Simulation summary

* TaNbCuNi in No. 99: PBEsol resistivity times mean free path, ρλ (in the basal plane) 12.10 10⁻¹⁶ Ω m², resistivity times mean free path, ρλ (along c) 21.34 10⁻¹⁶ Ω m²
* YVN2 in No. 166, at the lattice parameters of YTaN2: LDA resistivity times mean free path, ρλ (in the basal plane) 12.81 10⁻¹⁶ Ω m², resistivity times mean free path, ρλ (along c) 19.36 10⁻¹⁶ Ω m²
* Sr2GaAuN in No. 123: PBEsol resistivity times mean free path, ρλ (in the basal plane) 14.48 10⁻¹⁶ Ω m², resistivity times mean free path, ρλ (along c) 17.98 10⁻¹⁶ Ω m², Poisson's ratio (Hill average) 0.272, longitudinal speed of sound in a polycrystal 3.794 km/s, transverse speed of sound in a polycrystal 2.125 km/s, elastic Debye temperature 251.8 K
* Ni2In2Ge in No. 164: PBEsol resistivity times mean free path, ρλ (in the basal plane) 12.70 10⁻¹⁶ Ω m², resistivity times mean free path, ρλ (along c) 30.50 10⁻¹⁶ Ω m², Poisson's ratio (Hill average) 0.326, longitudinal speed of sound in a polycrystal 4.542 km/s, transverse speed of sound in a polycrystal 2.309 km/s, elastic Debye temperature 305.3 K
* Y2MgAl in No. 123, at the lattice parameters of Y2ZnAl: PBEsol resistivity times mean free path, ρλ (in the basal plane) 21.31 10⁻¹⁶ Ω m², resistivity times mean free path, ρλ (along c) 17.76 10⁻¹⁶ Ω m²
* ZrNbSi2As2 in No. 99: PBEsol resistivity times mean free path, ρλ (in the basal plane) 17.64 10⁻¹⁶ Ω m², resistivity times mean free path, ρλ (along c) 66.03 10⁻¹⁶ Ω m², Poisson's ratio (Hill average) 0.227, longitudinal speed of sound in a polycrystal 6.574 km/s, transverse speed of sound in a polycrystal 3.909 km/s, elastic Debye temperature 504.1 K
* AuLiCu2 in P4/mmm: r2SCAN resistivity times mean free path, ρλ (in the basal plane) 9.761 10⁻¹⁶ Ω m², resistivity times mean free path, ρλ (along c) 8.676 10⁻¹⁶ Ω m²
* PtAu3 in No. 123: r2SCAN resistivity times mean free path, ρλ (in the basal plane) 8.607 10⁻¹⁶ Ω m², resistivity times mean free path, ρλ (along c) 11.01 10⁻¹⁶ Ω m²
* BaPt2B2C in No. 139: PBEsol resistivity times mean free path, ρλ (in the basal plane) 27.89 10⁻¹⁶ Ω m², resistivity times mean free path, ρλ (along c) 24.55 10⁻¹⁶ Ω m², Poisson's ratio (Hill average) 0.322, longitudinal speed of sound in a polycrystal 4.865 km/s, transverse speed of sound in a polycrystal 2.494 km/s, elastic Debye temperature 346.0 K
* La2NiGa in No. 160: r2SCAN resistivity times mean free path, ρλ (in the basal plane) 16.20 10⁻¹⁶ Ω m², resistivity times mean free path, ρλ (along c) 15.66 10⁻¹⁶ Ω m²
* Zr4TiCu in No. 123: PBEsol resistivity times mean free path, ρλ (in the basal plane) 9.563 10⁻¹⁶ Ω m², resistivity times mean free path, ρλ (along c) 14.85 10⁻¹⁶ Ω m², Poisson's ratio (Hill average) 0.353, longitudinal speed of sound in a polycrystal 4.763 km/s, transverse speed of sound in a polycrystal 2.270 km/s, elastic Debye temperature 282.4 K
* HfZrMo2 in No. 123: r2SCAN resistivity times mean free path, ρλ (in the basal plane) 4.526 10⁻¹⁶ Ω m², resistivity times mean free path, ρλ (along c) 4.227 10⁻¹⁶ Ω m²
* Mg2Zr2Zn in No. 139: PBEsol resistivity times mean free path, ρλ (in the basal plane) 11.33 10⁻¹⁶ Ω m², resistivity times mean free path, ρλ (along c) 47.80 10⁻¹⁶ Ω m², Poisson's ratio (Hill average) 0.288, longitudinal speed of sound in a polycrystal 4.889 km/s, transverse speed of sound in a polycrystal 2.666 km/s, elastic Debye temperature 325.8 K
* EuGe2-type barium disilicide, (0001) plane strained biaxially by -1.5%: r2SCAN resistivity times mean free path, ρλ (in the basal plane) 27.22 10⁻¹⁶ Ω m², resistivity times mean free path, ρλ (along c) 33.51 10⁻¹⁶ Ω m², energy relative to the unstrained cell 5.155 meV/atom, mean in-plane stress, positive in tension -2.219 GPa
* WRh2Al in No. 139, at the lattice parameters of TaRh2Al: optPBE-vdW resistivity times mean free path, ρλ (in the basal plane) 8.054 10⁻¹⁶ Ω m², resistivity times mean free path, ρλ (along c) 9.336 10⁻¹⁶ Ω m²
* LaTiN2 in No. 123, at the lattice parameters of LaMoN2: r2SCAN resistivity times mean free path, ρλ (in the basal plane) 36.20 10⁻¹⁶ Ω m², resistivity times mean free path, ρλ (along c) 12.47 10⁻¹⁶ Ω m²
* TaWMoAs3 in No. 146: PBEsol resistivity times mean free path, ρλ (in the basal plane) 14.12 10⁻¹⁶ Ω m², resistivity times mean free path, ρλ (along c) 8.939 10⁻¹⁶ Ω m², Poisson's ratio (Hill average) 0.264, longitudinal speed of sound in a polycrystal 5.486 km/s, transverse speed of sound in a polycrystal 3.109 km/s, elastic Debye temperature 406.5 K
* Pt2Al in No. 139: r2SCAN resistivity times mean free path, ρλ (in the basal plane) 9.091 10⁻¹⁶ Ω m², resistivity times mean free path, ρλ (along c) 8.460 10⁻¹⁶ Ω m²
* Ti2Ni in I4/mmm, on the lattice of Ti2Au: r2SCAN resistivity times mean free path, ρλ (in the basal plane) 12.39 10⁻¹⁶ Ω m², resistivity times mean free path, ρλ (along c) 8.236 10⁻¹⁶ Ω m²
* YScTi in No. 107: r2SCAN resistivity times mean free path, ρλ (in the basal plane) 10.04 10⁻¹⁶ Ω m², resistivity times mean free path, ρλ (along c) 24.38 10⁻¹⁶ Ω m²
* HfIr2Zn in P4/mmm: r2SCAN resistivity times mean free path, ρλ (in the basal plane) 28.62 10⁻¹⁶ Ω m², resistivity times mean free path, ρλ (along c) 19.87 10⁻¹⁶ Ω m²
* Co2TiSi2 in I4/mmm: PBEsol resistivity times mean free path, ρλ (in the basal plane) 14.57 10⁻¹⁶ Ω m², resistivity times mean free path, ρλ (along c) 7.374 10⁻¹⁶ Ω m², Poisson's ratio (Hill average) 0.286, longitudinal speed of sound in a polycrystal 7.431 km/s, transverse speed of sound in a polycrystal 4.069 km/s, elastic Debye temperature 582.6 K
* AgRh2Si in No. 123: r2SCAN resistivity times mean free path, ρλ (in the basal plane) 9.367 10⁻¹⁶ Ω m², resistivity times mean free path, ρλ (along c) 16.39 10⁻¹⁶ Ω m²
* Sc2Te in No. 194: PBEsol resistivity times mean free path, ρλ (in the basal plane) 13.79 10⁻¹⁶ Ω m², resistivity times mean free path, ρλ (along c) 13.65 10⁻¹⁶ Ω m², Poisson's ratio (Hill average) 0.273, longitudinal speed of sound in a polycrystal 4.648 km/s, transverse speed of sound in a polycrystal 2.598 km/s, elastic Debye temperature 294.1 K
* Sr2LaNi in P4mm, on the lattice of Ca2LaNi: PBEsol resistivity times mean free path, ρλ (in the basal plane) 18.18 10⁻¹⁶ Ω m², resistivity times mean free path, ρλ (along c) 34.39 10⁻¹⁶ Ω m²
* MgLaNi2Si2 in No. 164: PBEsol resistivity times mean free path, ρλ (in the basal plane) 10.34 10⁻¹⁶ Ω m², resistivity times mean free path, ρλ (along c) 18.55 10⁻¹⁶ Ω m², Poisson's ratio (Hill average) 0.266, longitudinal speed of sound in a polycrystal 5.841 km/s, transverse speed of sound in a polycrystal 3.299 km/s, elastic Debye temperature 428.4 K
* Y2PtAg in No. 123: r2SCAN resistivity times mean free path, ρλ (in the basal plane) 9.499 10⁻¹⁶ Ω m², resistivity times mean free path, ρλ (along c) 10.11 10⁻¹⁶ Ω m²
* W2InSi3 in P4mm: PBEsol resistivity times mean free path, ρλ (in the basal plane) 14.72 10⁻¹⁶ Ω m², resistivity times mean free path, ρλ (along c) 271.3 10⁻¹⁶ Ω m², Poisson's ratio (Hill average) 0.220, longitudinal speed of sound in a polycrystal 5.767 km/s, transverse speed of sound in a polycrystal 3.454 km/s, elastic Debye temperature 462.1 K
* TaRhRu2 in No. 119, at the lattice parameters of TaRhCu2: r2SCAN resistivity times mean free path, ρλ (in the basal plane) 6.337 10⁻¹⁶ Ω m², resistivity times mean free path, ρλ (along c) 7.093 10⁻¹⁶ Ω m²
* SrPtAl2 in R-3m: r2SCAN resistivity times mean free path, ρλ (in the basal plane) 11.30 10⁻¹⁶ Ω m², resistivity times mean free path, ρλ (along c) 29.52 10⁻¹⁶ Ω m²
* YScAu2Ga2 in P-3m1: PBEsol resistivity times mean free path, ρλ (in the basal plane) 18.72 10⁻¹⁶ Ω m², resistivity times mean free path, ρλ (along c) 13.63 10⁻¹⁶ Ω m², Poisson's ratio (Hill average) 0.272, longitudinal speed of sound in a polycrystal 4.336 km/s, transverse speed of sound in a polycrystal 2.425 km/s, elastic Debye temperature 300.9 K
* VRuGa in No. 107: r2SCAN resistivity times mean free path, ρλ (in the basal plane) 15.56 10⁻¹⁶ Ω m², resistivity times mean free path, ρλ (along c) 21.05 10⁻¹⁶ Ω m²